First-principles data

With optB88-vdW+SOC, we obtain for MoMnBa₂O₆ (Fm3̄m, #225) a magnetization M of 0.35 μB/atom.

Calculations on Co₃Pu (R3̄m, #166) ((0001) biaxial strain, ε = +1.5%) with WC (remark: doubtful) yield a magnetization M of 0.42 μB/atom.

Calculations on NiFeBaP₂ (F222, #22) with optB88-vdW yield a magnetization M of 0.00 μB/atom.

With GGA-PBEsol, we obtain for Al₄AgCoRu₃ (Fmm2, #42) ((001) biaxial strain, ε = +3.6%) a magnetization M of 0.25 μB/atom.

With GGA-PBEsol, we obtain for Pt₅CrP (P4/mmm, #123) (antiferromagnetic order between adjacent (100) planes) a magnetization M of 0.00 μB/atom.

With r2SCAN-L, we obtain for AlFeMn (I4mm, #107) a magnetization M of 0.51 μB/atom.

With r²SCAN, we obtain for Sn₂Ni₂Np (I4/mmm, #139) a magnetization M of 0.00 μB/atom.

Calculations on Fe₂BeSi (P4/mmm, #123) with GGA-PBEsol yield a magnetization M of 0.29 μB/atom.

With GGA-PBEsol, we obtain for CaAg2CuF8 (I-4) a magnetization M of 0.04 μB/atom.

With r²SCAN, we obtain for Ni₃PtFe₂Co₂ (I4mm, #107) a magnetization M of 1.53 μB/atom.

With LDA, we obtain for Ti2FeIr (P4/mmm) a magnetization M of 0.14 μB/atom.

With GGA-PBEsol, we obtain for PbAl₄Co₅ (P4/mmm, #123) a magnetization M of 0.03 μB/atom.

With r²SCAN, we obtain for Pd₈Ru (I4/mmm, #139) (remark: doubtful: two programs disagree under PBEsol) a magnetization M of 0.66 μB/atom.

With MS-PBEl, we obtain for Co3Ge (P63/mmc) a magnetization M of 1.00 μB/atom.

With N12, we obtain for Ir₃FeHf₂ (Cmmm, #65) (+1.5% [001] uniaxial strain, lateral dimensions fixed) a magnetization M of 0.31 μB/atom.

Calculations on Ni₇Fe₆Mn (P4/mmm, #123) with BEEF-vdW yield a magnetization M of 1.49 μB/atom.

Calculations on CoGd₆Te₂ (P6̄2m, #189) with HSE06 (remark: doubtful) yield a magnetization M of 5.14 μB/atom.

Calculations on Fe₅Te₈ (C2/m, #12) (same cell size and shape as V₅Te₈) with r²SCAN yield a magnetization M of 0.89 μB/atom.

With rVV10, we obtain for IrAgCuBr₆ (R3, #146) ((0001) biaxial strain, ε = +1.2%) (remark: doubtful: the smearing may have much effect on the result) a magnetization M of 0.10 μB/atom.

With GGA-PBEsol, we obtain for GaAg₂Mn (P4/mmm, #123) a magnetization M of 0.00 μB/atom.

With HSE06, we obtain for MnWN2 (P63/mmc) a magnetization M of 1.25 μB/atom.

Calculations on CoAu3 (Pm-3m) with r2SCAN+rVV10 (remark: not the ground state; doubtful) yield a magnetization M of 0.51 μB/atom.

With optB88-vdW, we obtain for Fe2Ni9Pb (P4/mmm) (on the lattice of Fe2Ni9Ge) a magnetization M of 0.80 μB/atom.

Calculations on CrVB₄ (Pmma, #51) (same cell size and shape as VWB₄) with r²SCAN yield a magnetization M of 0.41 μB/atom.

Calculations on PbMnWO6 (P312) with vdW-DF-C09 yield a magnetization M of 0.33 μB/atom.

Calculations on CoRh₄Si₂ (R3̄m, #166) (spiral order, spins rotating in 120° steps) with GGA-PBEsol yield a magnetization M of 0.00 μB/atom.

With GGA-PBEsol, we obtain for cubic Laves phase erbium dialuminide (+2.4% biaxial strain parallel to (001), zero out-of-plane strain) a magnetization M of 0.83 μB/atom. As measured, unstrained ErAl2 (C15, Fd-3m) has a saturation moment per atom of 2.53 μB.

With GGA-PBEsol, we obtain for Al₂Mn₃Ge (Cmmm, #65) a magnetization M of 1.08 μB/atom.

With MN15-L, we obtain for GaHgMn₄C₂ (P6̄m2, #187) (ferromagnetically ordered) a magnetization M of 1.34 μB/atom.

With GGA-PBEsol, we obtain for Cu₂Ni₃Pt (P3̄m1, #164) a magnetization M of 0.26 μB/atom.

Calculations on Pr₂O₂S (praseodymium oxysulfide) (P3̄m1, #164) with MGGAC yield a magnetization M of 0.80 μB/atom.

With LDA, we obtain for rhombohedral erbium oxyfluoride a magnetization M of 1.00 μB/atom.